AlN (0001) slab carrying 0.75 F per top Al plus 4.0 adsorbed HF per nm², A = 1.00 nm² per surface cell
functional: r2SCAN+rVV10
remark: a rebuilt layer, which a real surface needn't reach; from a provisional projection; the polar slab has an unscreened field
initial-state average ICOHP of the back bonds to Al left unbroken, for surface N that gains 1 added H neighbors: -5.55 eV
avg. ICOHP (N–Al back bonds, intact), after modification, surface N bound to 1 added H: -5.56 eV